Simulation summary

r²SCAN shifted to the HSE06 gap + spin-orbit coupling predicts that PbBAsO$_5$ (space group P3$_1$) has a n$_o$(589 nm) of 1.95 and a refractive index for 589 nm light polarised parallel to the c-axis of 1.99.